DFT results

With r²SCAN, we obtain for fluorine in an interstitial position paired with a silicon-on-carbon antisite defect in 4H-SiC in P63mc (on the hexagonal site of C, net spin 1 μB at charge 0 and 0 μB at charge -1) (remark: one charge is never the lowest (negative U)) a mass-weighted displacement ΔQ between charge states 0 and -1 of 1.44 amu^½ Å and a max. atomic displacement, 0/-1 of 0.21 Å.
Calculations on interstitial O near the interface of Al2O3 on cation-terminated In0.5Ga0.5As(001) (6.0 Å into the In0.5Ga0.5As from interface 2, the lower cation-terminated (001) face of In0.5Ga0.5As against Al2O3, bonded to 1 As + 1 Ga + 1 In at charge +2, bonded to 2 Ga + 2 In at charge -2) with HSE (remark: one site in one model; one charge is only metastable; its depth differs with its charge; this method missed its lab check; includes rebonding) yield a mass-weighted displacement ΔQ between charge states 0 and -2 of 16.1 amu^½ Å.
Calculations on a silicon-on-nitrogen antisite defect paired with a substitutional boron impurity at the silicon site in beta-Si3N4 (on the N site with 3 Si neighbours at a mean 1.73 Å, net spin 0 μB at charge 0 and 1 μB at charge -1) with HSE (remark: the same atoms are lower as another defect; one charge is never the lowest (negative U)) yield a mass-weighted displacement ΔQ between charge states 0 and -1 of 3.05 amu^½ Å and a max. atomic displacement, 0/-1 of 0.45 Å.
With DD-r2SCAN, we obtain for a gallium vacancy paired with a substitutional cadmium impurity at the gallium site in hexagonal GaN (net spin 0 μB at charge 0 and 1 μB at charge -1, in a metastable form at charge -1) (remark: the same atoms are lower as another defect) a mass-weighted displacement ΔQ between charge states 0 and -1 of 2.94 amu^½ Å and a max. atomic displacement, 0/-1 of 0.20 Å.
With DD-r2SCAN, we obtain for Tc on Si's site in α-quartz SiO2 in P3221 (net spin 4 μB at charge -1 and 3 μB at charge -2) a mass-weighted displacement ΔQ between charge states -1 and -2 of 3.37 amu^½ Å and a max. atomic displacement, -1/-2 of 0.35 Å.
With r²SCAN, we obtain for an aluminum-on-arsenic antisite defect in zincblende AlAs (net spin 2 μB at charge +2 and 3 μB at charge +1) (remark: one charge is never the lowest (negative U); one charge would lose its carrier to a band) a mass-weighted displacement ΔQ between charge states +2 and +1 of 2.53 amu^½ Å and a max. atomic displacement, +2/+1 of 0.33 Å.
With r²SCAN, we obtain for a gallium vacancy paired with a substitutional sulfur impurity at the arsenic site in zincblende GaAs in F-43m (net spin 2 μB at charge 0 and 1 μB at charge -1) (remark: the spin is unsure; depends on the cell's size) a mass-weighted displacement ΔQ between charge states 0 and -1 of 1.75 amu^½ Å and a max. atomic displacement, 0/-1 of 0.08 Å.
Calculations on a substitutional nitrogen impurity at the oxygen site paired with a substitutional lithium impurity at the zinc site in InGaZnO4 in P2/m (with its cations ordered, on the O site with 2 Ga + 2 Zn neighbours at a mean 2.03 Å, net spin 1 μB at charge +3 and 2 μB at charge +2, in a metastable form at charge +3) with HISS (remark: it has rearranged away from the named sites; one charge is never the lowest (negative U)) yield a mass-weighted displacement ΔQ between charge states +3 and +2 of 3.16 amu^½ Å and a max. atomic displacement, +3/+2 of 0.24 Å.
With DD-r2SCAN, we obtain for Sb on Si's site in Si2N2O in Cmc21 (net spin 1 μB at charge -2 and 0 μB at charge -3, in a metastable form at charge -3) (remark: one charge is never the lowest (negative U); the same atoms are lower as another defect) a mass-weighted displacement ΔQ between charge states -2 and -3 of 3.04 amu^½ Å and a max. atomic displacement, -2/-3 of 0.48 Å.
With HISS, we obtain for Se on Si's site next to interstitial F in diamond cubic Si in Fd-3m (net spin 0 μB at charge +1 and 1 μB at charge 0) (remark: it has rearranged away from the named sites) a mass-weighted displacement ΔQ between charge states +1 and 0 of 0.58 amu^½ Å and a max. atomic displacement, +1/0 of 0.09 Å.
With HSE, we obtain for O_i near the a-HfO2/a-InGaZnO4 interface (0.0 Å into the amorphous HfO2 from interface 1, bonded to 2 O at charge +2, bonded to 1 Ga + 1 Hf + 1 Zn at charge -2) (remark: one site in one model; one charge is only metastable; the glass itself may hold the carrier; includes a wider rearrangement of the stack; the defect moves or rebonds away from this site; not converged with the cell's size; its depth differs with its charge; this method missed its lab check; includes rebonding) a mass-weighted displacement ΔQ between charge states -1 and -2 of 51.6 amu^½ Å.
Calculations on S on O's site next to a vacancy of Ga in beta-Ga2O3 in C2/m (on the Ga site with 4 O neighbours at a mean 1.84 Å and the O site with 3 Ga neighbours at a mean 1.91 Å, net spin 0 μB at charge -1 and 1 μB at charge -2, in a metastable form at charge -1) with HISS (remark: the same atoms are lower as another defect; one charge is never the lowest (negative U)) yield a mass-weighted displacement ΔQ between charge states -1 and -2 of 5.47 amu^½ Å and a max. atomic displacement, -1/-2 of 0.81 Å.
Calculations on a substitutional tungsten impurity at the aluminum site in α-Al2O3 in R-3c (net spin 2 μB at charge -1 and 1 μB at charge -2) with r²SCAN (remark: one charge is never the lowest (negative U); one charge would lose its carrier to a band; a lower state was found) yield a mass-weighted displacement ΔQ between charge states -1 and -2 of 5.66 amu^½ Å and a max. atomic displacement, -1/-2 of 0.55 Å.
Calculations on a substitutional carbon impurity at the aluminum site in wurtzite AlN in P63mc (net spin 1 μB at charge +2 and 0 μB at charge +1) with HSE yield a mass-weighted displacement ΔQ between charge states +2 and +1 of 3.80 amu^½ Å and a max. atomic displacement, +2/+1 of 0.64 Å.
Calculations on the Si vacancy near the interface of a SiO2 layer on 4H-SiC(1-100) (2.8 Å into the 4H-SiC from interface 1, at a site bonded to 4 C) with HSE (remark: one site in one model; the defect moves or rebonds away from this site; this method missed its lab check; includes rebonding) yield a mass-weighted displacement ΔQ between charge states +1 and -1 of 9.8 amu^½ Å.
With r²SCAN, we obtain for hydrogen in an interstitial position in rhombohedral perovskite LaAlO3 (net spin 1 μB at charge 0 and 0 μB at charge -1) (remark: one charge is never the lowest (negative U)) a mass-weighted displacement ΔQ between charge states 0 and -1 of 2.24 amu^½ Å and a max. atomic displacement, 0/-1 of 0.77 Å.
Calculations on hydrogen in an interstitial position paired with a tin substitutional in C in Fd-3m (net spin 0 μB at charge +1 and 1 μB at charge 0) with HSE (remark: the pair isn't bound at some charges) yield a mass-weighted displacement ΔQ between charge states +1 and 0 of 2.18 amu^½ Å and a max. atomic displacement, +1/0 of 0.78 Å.
With HSE, we obtain for an oxygen vacancy in cubic Sc2O3 in Ia-3 (net spin 1 μB at charge +1 and 0 μB at charge 0) a mass-weighted displacement ΔQ between charge states +1 and 0 of 1.48 amu^½ Å and a max. atomic displacement, +1/0 of 0.10 Å.
Calculations on a substitutional rhenium impurity at the tungsten site in 2H-WSe2 in P63/mmc (net spin 1 μB at charge 0 and 0 μB at charge -1) with HSE yield a mass-weighted displacement ΔQ between charge states 0 and -1 of 2.93 amu^½ Å and a max. atomic displacement, 0/-1 of 0.14 Å.
Calculations on O interstitial close to the Si(111)/SiO2 interface (0.7 Å into the Si from interface 1, bonded to 2 Si at charge 0, bonded to 2 Si at charge -2) with HSE (remark: one site in one model; one charge is only metastable; its rebonding leaves an atom further out short of a bond; this method missed its lab check) yield a mass-weighted displacement ΔQ between charge states -1 and -2 of 3.4 amu^½ Å.
With DD-r2SCAN, we obtain for a substitutional cadmium impurity at the titanium site in tetragonal SrTiO3 in I4/mcm (net spin 1 μB at charge +1 and 0 μB at charge 0, in a metastable form at charge 0) (remark: depends on the cell's size; may include a distortion of the host itself) a mass-weighted displacement ΔQ between charge states +1 and 0 of 3.31 amu^½ Å and a max. atomic displacement, +1/0 of 0.39 Å.
With HSE, we obtain for an oxygen vacancy paired with a substitutional sulfur impurity at the oxygen site in monoclinic HfO2 (on the O site with 3 Hf neighbours at a mean 2.08 Å and the O site with 3 Hf neighbours at a mean 2.08 Å, net spin 1 μB at charge +1 and 0 μB at charge 0, in a metastable form at charge 0) a mass-weighted displacement ΔQ between charge states +1 and 0 of 3.35 amu^½ Å and a max. atomic displacement, +1/0 of 0.15 Å.
With HSE, we obtain for P on O's site in wurtzite ZnO in P63mc (net spin 1 μB at charge +4 and 0 μB at charge +3) (remark: it has rearranged away from the named sites; one charge is never the lowest (negative U); the same atoms are lower as another defect; an unsure charge correction) a mass-weighted displacement ΔQ between charge states +4 and +3 of 9.47 amu^½ Å and a max. atomic displacement, +4/+3 of 1.00 Å.
Calculations on Pt on Mg's site in MgO in Fm-3m (net spin 2 μB at charge 0 and 1 μB at charge -1) with DD-r2SCAN yield a mass-weighted displacement ΔQ between charge states 0 and -1 of 1.97 amu^½ Å and a max. atomic displacement, 0/-1 of 0.23 Å.
Calculations on interstitial hydrogen close to the interface of a HfO2/SiO2 bilayer on (001)-oriented Si0.75Ge0.25 biaxially strained to the Si lattice constant (0.6 Å into the Si0.75Ge0.25 from interface 1, the upper (001) face of Si0.75Ge0.25 against SiO2, bonded to 2 Si at charge +1, bonded to 1 Si at charge -1) with HSE (remark: one site in one model; a metastable level; its rebonding leaves an atom further out short of a bond; this method missed its lab check; includes rebonding) yield a mass-weighted displacement ΔQ between charge states 0 and -1 of 8.2 amu^½ Å.
With DD-r2SCAN, we obtain for a substitutional titanium impurity at the gallium site in cubic GaP (net spin 1 μB at charge 0 and 2 μB at charge -1) a mass-weighted displacement ΔQ between charge states 0 and -1 of 1.02 amu^½ Å and a max. atomic displacement, 0/-1 of 0.03 Å.
Calculations on a boron vacancy in h-BN in P63/mmc (net spin 1 μB at charge -2 and 0 μB at charge -3, in a metastable form at charge -3) with DD-r2SCAN (remark: an unsure charge correction) yield a mass-weighted displacement ΔQ between charge states -2 and -3 of 1.94 amu^½ Å and a max. atomic displacement, -2/-3 of 0.32 Å.
Calculations on Os on Ti's site in rutile TiO2 in P42/mnm (net spin 0 μB at charge +4 and 1 μB at charge +3) with r²SCAN (remark: an unsure charge correction; depends on the cell's size) yield a mass-weighted displacement ΔQ between charge states +4 and +3 of 1.16 amu^½ Å and a max. atomic displacement, +4/+3 of 0.08 Å.
Calculations on hydrogen in an interstitial position in zincblende ZnS (net spin 1 μB at charge 0 and 0 μB at charge -1) with HSE (remark: one charge is never the lowest (negative U)) yield a mass-weighted displacement ΔQ between charge states 0 and -1 of 5.73 amu^½ Å and a max. atomic displacement, 0/-1 of 0.43 Å.
With HSE, we obtain for B_i near the a-SiO2/a-InGaZnO4 interface (0.6 Å into the amorphous SiO2 from interface 2, bonded to 3 O at charge +3, bonded to 3 O at charge +1) (remark: one site in one model; a metastable level; not converged with the cell's size; this method missed its lab check; includes rebonding) a mass-weighted displacement ΔQ between charge states +2 and +1 of 19.5 amu^½ Å.
Calculations on a substitutional chlorine impurity at the oxygen site in monoclinic ZrO2 in P21/c (on the O site with 3 Zr neighbours at a mean 2.09 Å, net spin 1 μB at charge +2 and 0 μB at charge +1) with HSE (remark: one charge is never the lowest (negative U)) yield a mass-weighted displacement ΔQ between charge states +2 and +1 of 3.31 amu^½ Å and a max. atomic displacement, +2/+1 of 0.36 Å.
With HISS, we obtain for an oxygen vacancy paired with a substitutional yttrium impurity at the zirconium site in HfZrO4 in Pc (on the O site with 1 Hf + 2 Zr neighbours at a mean 2.11 Å, net spin 1 μB at charge -2 and 0 μB at charge -3) (remark: one charge is never the lowest (negative U); the pair isn't bound at some charges) a mass-weighted displacement ΔQ between charge states -2 and -3 of 4.12 amu^½ Å and a max. atomic displacement, -2/-3 of 0.37 Å.